First-principles data

Nb at the bcc Mo Σ13 (431)[-111] symmetric tilt boundary, 1.01 nm² per solute atom by r2SCAN (remark: this method missed its lab check) -> impurity segregation energy from substitutional solution in bulk molybdenum, energetically most favourable site (negative if bound) -0.30 eV